First-principles data

PBEsol + Kubo-Greenwood predicts that randomly placed Ir atoms on Al sites in Al3Sc in Pm-3m (2.9 per 100 lattice sites, or 4% of the Al sites, atoms at rest, averaged over directions) has a ρ0 of 52.0 uOhm cm and a residual electrical resistivity normalized by defect concentration of 18 μΩ cm per % of sites.
PBEsol ΔSCF on r²SCAN+rVV10 geometries gives a surface O atom (bonded to Si, and to Si of the adsorbate; 0.1 Å above the adsorbate-free surface's top heavy atom) beside the adsorbed product of the step O-SiH2(NHtBu)* + OH → O-SiH(NHtBu)(OH)* + H (earlier: SiH2(NHtBu)2 binds at O-H and loses NHtBu as tBuNH2) on α-cristobalite SiO2 (101) with silanol number αOH = 4.9 nm⁻² (single silanols) (θ = 0.61 nm⁻²) (remark: its lab check passed, but had no case like this; the product may have lower forms) an O 1s binding energy (referenced to the vacuum level of the adsorbate-free surface, calibrated to one measured line) of 537.86 eV and a ΔBE(O 1s) vs. the substrate peak of -0.08 eV.
r²SCAN gives an O atom (neighbours Ga at 1.85 Å (which has 4 O), Zn at 1.99 Å (4 O), Zn at 2.05 Å (4 O), Zn at 2.06 Å (4 O)) in amorphous In-Ga-Zn-O (In:Ga:Zn = 2:1:3) (undefected host, quenched structure no. 3) (remark: not checked against measurements; a learned potential made the glass) an initial-state O 1s core-level shift (CLS) from the mean O binding energy in the defect-free film of 0.65 eV.
GGA-PBEsol gives the band of the antisymmetric C-H stretch of CH2 bonded to C and Si (mixed with the antisymmetric C-H stretch of CH2 bonded to two C; one mode per cell) at the reacting site after the step Si-H* + Si(nPr)Cl3 → Si-Si(nPr)Cl2* + HCl on Si(100)-(2×1), with one H on each dimer atom (1.2 nm² cell) (remark: not checked against measurements; the product may have lower forms) an out-of-plane IR intensity per cell of 0.8 km/mol.
harmonic transition-state theory on optB88-vdW//rev-vdW-DF2 predicts that on Pt(111), the step Pt(cyclo-CH2CH2CHCHCH2CHCHCH)(CH3)2(a) → Pt(CH3)2(a) + cyclo-CH2CH2CHCHCH2CHCHCH(a) (remark: the same calculation in rev-vdW-DF2 missed its lab check on barriers) has a log10(k_rev/s⁻¹) at 300 °C, per site at unit coverages of 5.0.
HISS predicts that the complex formed by a H interstitial and a W atom occupying a Hf lattice site in HZO in No. 7 (total magnetic moment 2 μB for q = -1 and 1 μB for q = -2, metastable configuration at q = -1) (remark: this method missed its lab check) has an E(−/2−) - E_VBM of 5.34 eV and an E_CBM - E(−/2−) of 1.15 eV.
DD-RSH-CAM predicts that a Ca atom occupying a Si lattice site in disilicon dinitride oxide in No. 36 (remark: the host's gap may be too wide) has an E(+/0) - E_VBM of 2.15 eV and an E_CBM - E(+/0) of 5.98 eV.
rev-vdW-DF2 predicts that the band of the C-H stretch of CH bonded to two C and Ir (the higher in wavenumber of 2 such; 4 modes per cell) at the reacting site after the step RuCp2 → Ru(C5H5)* + C5H5* on Ir(111) surface with a (2×2) overlayer of O in fcc hollows at 0.25 ML coverage (in-plane cell area of 1.0 nm²) (remark: not checked against measurements; the product may have lower forms) has an out-of-plane IR intensity per cell of 1.4 km/mol.
transition-state theory with Eckart tunneling on ωB97M-V//ωB97X-D3(BJ) gives the gas-phase ligand exchange HfH2Cl2 + SiH4 → HfH3Cl + SiH3Cl (remark: not checked against measurements) a common logarithm of the high-pressure limiting rate coefficient in cm³ molecule⁻¹ s⁻¹ at 100 °C of -29.2, a common logarithm of the high-pressure limiting rate coefficient in cm³ molecule⁻¹ s⁻¹ at 200 °C of -25.9, a common logarithm of the high-pressure limiting rate coefficient in cm³ molecule⁻¹ s⁻¹ at 300 °C of -23.7 and a common logarithm of the high-pressure limiting rate coefficient in cm³ molecule⁻¹ s⁻¹ at 400 °C of -22.2.
rev-vdW-DF2 predicts that an ordered monolayer of the thiol C12H10S (R-SH → RS* + H*, R = biphenyl-4-yl, H* on a surface anion) on clean AlN(10-10) surface (4.32 × 10¹⁴ molecules/cm², 2 per cell) (remark: not checked against measurements) has an energy change per molecule on reaction of the gas with the uncoated surface (negative if energy is released) of -3.60 eV and a reaction energy per unit area relative to the uncoated surface and gas-phase molecules (negative = favorable) of -15.6 eV/nm².
PBEsol on HSE06 geometries predicts that a W interstitial in zinc-blende gallium arsenide (charge +2, spin 1, about C3v symmetry, nucleus: Ga with 4 As at 2.44 to 2.48 Å, 4.72 Å from the atom with the most spin, mean of 6 alike) has a net unpaired spin inside the atomic Voronoi polyhedron of 0.006 electrons.
HSE06 ΔSCF on r²SCAN+rVV10 geometries predicts that a C atom (bonded to 2 H, O and C) of intact adsorbed EtOH on chlorinated rutile TiO2(110), with 2.6 terminal Cl and 2.6 bridging Cl per nm² (coverage 0.87 per nm²) (remark: its lab check passed, but had no case like this) has a C 1s binding energy (referenced to the vacuum level of the adsorbate-free surface, calibrated to one measured line) of 292.67 eV.
rev-vdW-DF2 predicts that a 4-atom Ru cluster on hydroxylated monoclinic HfO2(-111), with 2.3 terminal OH and 2.3 bridging OH per nm² (unreacted with the surface) (remark: the same calculation in r2SCAN+rVV10 missed its lab check; rests on an intact structure that is metastable against reacting with the surface) has a ΔE(upright or heaped − flat-lying) of 0.38 eV.
HSE06-D3(BJ)//r²SCAN+rVV10 predicts that the reaction N-H* + SiH2Me2 → N-SiHMe2* + H2 (first ligand exchange) on β-Si3N4(0001) surface with 6.0 NH2/nm² and 6.0 NH/nm² (in-plane supercell area of 1.50 nm²) (remark: r2SCAN+rVV10 missed its lab check on barriers) has an Ea (from the adsorbed state) of 1.48 eV, an E(TS) − E(separated reactants) of 1.07 eV, an Ea,rev (from adsorbed products) of 1.89 eV and an overall barrier Eb (biggest climb from any state to a downstream state, up to and including desorption) of 1.48 eV.
transition-state theory on RPBE with r²SCAN+rVV10's prefactor predicts that a single Fe adatom at a close-packed step of Ag(100) (remark: the same calculation in r2SCAN+rVV10 missed its lab check on barriers; the adatom is metastable, as it's lower once it enters or rearranges the surface) has a single-path rate of terrace migration by hopping at 25 °C of 4600 s⁻¹, a single-path rate of terrace migration by hopping at 100 °C of 290000 s⁻¹, a single-path rate of terrace migration by hopping at 250 °C of 3.2e+07 s⁻¹ and a single-path rate of terrace migration by hopping at 400 °C of 4.3e+08 s⁻¹.
r²SCAN with HSE06 band edges gives a Ru interstitial in zircon-type ZrSiO4 (remark: a lower state may be missing; less sure for a partly filled d or f shell; an unsure finite-size correction; a charge may not be stable; the host's gap may be too narrow) an E(4+/3+) - E_VBM of 0.58 eV and an E_CBM - E(4+/3+) of 5.86 eV.